Calculated properties

[r2SCAN+U] inverse spinel MgFe₂O₄ in Imma, no. 74: electron band mass = 2.40 m0
[HSE06] Dy₂MgGe₂ in P4/mbm, no. 127 (remark: 4f levels left out): theoretical band gap = 0.0 eV
[r2SCAN+U] KFeSiO₄ in P6₃, no. 173: linear pressure coefficient of Eg = -1.1 meV/GPa, theoretical band gap volume deformation potential = 0.06 eV, theoretical dE_g^dir/d ln V = 0.09 eV, normalized volume derivative of the magnetic moment, (V/M)(dM/dV) = 0.01, bulk modulus −V(∂P/∂V) = 53.0 GPa
[r2SCAN] CaFe₂B₆ in Immm, no. 71: average QTAIM atomic volume of Ca = 11.3 Å³, average QTAIM atomic volume of Fe = 9.2 Å³, average QTAIM atomic volume of B = 8.4 Å³
[r2SCAN+rVV10] Cs₂NbI₄Br₂ in I4/mmm, no. 139: Néel temperature = 9.1 K, TMF = 22 K, paramagnetic Curie temperature θp = -22 K, energy span of the magnon dispersion = 11 meV
[r2SCAN] Er9Fe10Ge10 in Immm: average Bader charge of Er = 1.48 e, average Bader charge of Fe = -0.07 e, average Bader charge of Ge = -1.27 e
[r2SCAN] BaLaPd₂Sn₄ in Amm2, no. 38: elastic stiffness constant C44 = 29.2 GPa, elastic stiffness constant C55 = 37.6 GPa, elastic stiffness constant C66 = 30.1 GPa
[r2SCAN] Ba₃LaB₂₄ in P4/mmm, no. 123: Ba 5p PDOS per atom integrated over occupied states = 5.9, normalized first moment of the occupied Ba 5p projected density of states about EF = -12.80 eV, La 5d PDOS per atom integrated over occupied states = 1.6, normalized first moment of the occupied La 5d projected density of states about EF = -4.51 eV, La 4f PDOS per atom integrated over occupied states = 0.2, normalized first moment of the occupied La 4f projected density of states about EF = -2.89 eV
[r2SCAN+rVV10 shifted to the HSE06 gap] (NH₄)₂TcCl₆ in Fm3̄m, no. 225: long-wavelength index of refraction = 1.91, electronic part of the relative permittivity (εel) = 3.66, 589 nm refractive index = 1.98, constringence = 16, direct absorption edge (α = 1 μm⁻¹) = 3.46 eV, theoretical absorption threshold measured from the band-gap energy = 0.40 eV
[r2SCAN+rVV10] RbK2TlI4 in P2/m: Rb 4p PDOS per atom integrated over occupied states = 6.0, occupied Rb 4p band center relative to the valence band maximum = -9.74 eV, K 3p PDOS per atom integrated over occupied states = 6.0, occupied K 3p band center relative to the valence band maximum = -12.67 eV, Tl 6s PDOS per atom integrated over occupied states = 2.0, occupied Tl 6s band center relative to the valence band maximum = -3.66 eV
[r2SCAN] EuPd3B in Pm-3m: ε′(633 nm) = 7.4, imaginary permittivity ε″ at 633 nm = 17
[r2SCAN+rVV10] BaPdSnBi in Cmcm: main component Vzz of the EFG tensor at Ba = 2.34 ×10²¹ V/m², electric field gradient asymmetry η at the barium nucleus = 0.88, unsigned quadrupole coupling constant (QCC) of Ba = 13.4 MHz, max. NQR freq. (Ba) = 7.50 MHz, main component Vzz of the EFG tensor at Pd = 1.60 ×10²¹ V/m², electric field gradient asymmetry η at the palladium nucleus = 0.75